First-principles data

Within DFT-PBEsol, neutral S_Ge (site 3 of 5) in Ge8S3Te5 [Cm] (supercell of 32 atoms) is found to have a mean outward displacement of first-shell atoms from the defect site of 0.083 angstrom and a maximum host-atom displacement Δr_max of 0.596 angstrom.
Within DFT-r2SCAN, neutral V_Al (site 1 of 6) in Al6NiRu3 [Amm2] (supercell of 30 atoms) is found to have a mean outward displacement of first-shell atoms from the defect site of -0.011 angstrom and a maximum host-atom displacement Δr_max of 0.158 angstrom.
Within DFT-r2SCAN, neutral V_La in Al2LaPt3 [P6/mmm] (supercell of 36 atoms) is found to have a mean outward displacement of first-shell atoms from the defect site of -0.030 angstrom and a maximum host-atom displacement Δr_max of 0.409 angstrom.
Neutral V_Sb (next to 1 Ga and 3 In) in As3GaIn4Sb2 [Cm] (supercell of 30 atoms) was studied in DFT-r2SCAN, where its mean outward displacement of first-shell atoms from the defect site equals -0.329 angstrom and its maximum host-atom displacement Δr_max equals 0.570 angstrom.
A neutral In vacancy in TiVInC [P63mc] (32-atom cell) was studied in DFT-r2SCAN, where its mean outward displacement of first-shell atoms from the defect site equals 0.000 angstrom and its maximum host-atom displacement Δr_max equals 0.027 angstrom.
Neutral Rh_Si in Al3Mg3RhSi2 [P31m] (supercell of 54 atoms) was studied in DFT-r2SCAN, where its mean outward displacement of first-shell atoms from the defect site equals -0.063 angstrom and its maximum host-atom displacement Δr_max equals 0.070 angstrom.
A neutral Zn vacancy (site 2 of 3) in Sr2Pd4Zn5 [Fmmm] (33-atom cell) was studied in DFT-r2SCAN, where its mean outward displacement of first-shell atoms from the defect site equals -0.005 angstrom and its maximum host-atom displacement Δr_max equals 0.081 angstrom.
Neutral V_S in InMo3S3 [P63/m] (supercell of 28 atoms) was studied in DFT-r2SCAN, where its mean outward displacement of first-shell atoms from the defect site equals -0.015 angstrom and its maximum host-atom displacement Δr_max equals 0.196 angstrom.
Within DFT-r2SCAN, neutral V_Au in Al3AuNi4 [P4/mmm] (supercell of 32 atoms) is found to have a mean outward displacement of first-shell atoms from the defect site of -0.054 angstrom and a maximum host-atom displacement Δr_max of 0.068 angstrom.
Neutral V_C (4-fold site) in C2SiZr [P3m1] (supercell of 36 atoms) was studied in DFT-r2SCAN, where its mean outward displacement of first-shell atoms from the defect site equals -0.161 angstrom and its maximum host-atom displacement Δr_max equals 0.254 angstrom.
Neutral V_N (site 4 of 6) in AlN4Sc3 [P2/m] (supercell of 32 atoms) was studied in DFT-r2SCAN, where its mean outward displacement of first-shell atoms from the defect site equals 0.072 angstrom and its maximum host-atom displacement Δr_max equals 0.215 angstrom.
Within DFT-r2SCAN, neutral V_Pd (site 3 of 3) in AgCa6Pd5 [Cmmm] (supercell of 36 atoms) is found to have a mean outward displacement of first-shell atoms from the defect site of 0.027 angstrom and a maximum host-atom displacement Δr_max of 0.051 angstrom.
Neutral Zn_Y (next to 4 Cu, 3 Ga and 1 Zn) in Cu2GaY4Zn [R-3m] (supercell of 32 atoms) was studied in DFT-r2SCAN, where its mean outward displacement of first-shell atoms from the defect site equals -0.071 angstrom and its maximum host-atom displacement Δr_max equals 0.292 angstrom.
Neutral V_Co in Co3Cu3Te8 [R-3m] (supercell of 28 atoms) was studied in DFT-r2SCAN, where its mean outward displacement of first-shell atoms from the defect site equals 0.007 angstrom and its maximum host-atom displacement Δr_max equals 0.330 angstrom.
Neutral V_Co in Al4CoCu2 [R-3m] (supercell of 28 atoms) was studied in DFT-PBEsol, where its mean outward displacement of first-shell atoms from the defect site equals -0.019 angstrom and its maximum host-atom displacement Δr_max equals 0.053 angstrom.
Within DFT-r2SCAN, neutral V_As (site 4 of 6) in Al3As6In4P [R3m] (supercell of 42 atoms) is found to have a mean outward displacement of first-shell atoms from the defect site of -0.362 angstrom and a maximum host-atom displacement Δr_max of 0.522 angstrom.
Neutral V_Br (site 2 of 2) in Br2ClHK4 [P2/m] (supercell of 32 atoms) was studied in DFT-r2SCAN, where its mean outward displacement of first-shell atoms from the defect site equals -0.006 angstrom and its maximum host-atom displacement Δr_max equals 0.010 angstrom.
Within DFT-r2SCAN, neutral V_Mo (next to 1 Al, 10 Mo and 3 Ti) in AlMo6Ti [C2/m] (supercell of 24 atoms) is found to have a mean outward displacement of first-shell atoms from the defect site of -0.015 angstrom and a maximum host-atom displacement Δr_max of 0.076 angstrom.
Within DFT-PBEsol, neutral V_U in uranium oxyselenide [P4/nmm] (supercell of 24 atoms) is found to have a mean outward displacement of first-shell atoms from the defect site of 0.192 angstrom and a maximum host-atom displacement Δr_max of 0.192 angstrom.
A neutral Sc vacancy in Sc2CoSi2 [P4/mbm] (30-atom cell) was studied in DFT-r2SCAN, where its mean outward displacement of first-shell atoms from the defect site equals -0.038 angstrom and its maximum host-atom displacement Δr_max equals 0.190 angstrom.
Within DFT-r2SCAN, a neutral Nb vacancy (site 2 of 2) in ZrNb4CrC6 [P2/m] (24-atom cell) (remark: not the ground state) is found to have a mean outward displacement of first-shell atoms from the defect site of 0.043 angstrom and a maximum host-atom displacement Δr_max of 0.145 angstrom.
Within DFT-PBEsol, neutral V_Nb in C5Cr2Hf2Nb [R3m] (supercell of 40 atoms) is found to have a mean outward displacement of first-shell atoms from the defect site of 0.018 angstrom and a maximum host-atom displacement Δr_max of 0.288 angstrom.
Within DFT-r2SCAN, neutral Zn_Al in AlFe2Zn [P4/mmm] (supercell of 32 atoms) is found to have a mean outward displacement of first-shell atoms from the defect site of -0.001 angstrom and a maximum host-atom displacement Δr_max of 0.022 angstrom.
Within DFT-HSE06, a neutral Hf vacancy in HfTiSi2O8 [C222] (48-atom cell) is found to have a mean outward displacement of first-shell atoms from the defect site of 0.231 angstrom and a maximum host-atom displacement Δr_max of 0.563 angstrom.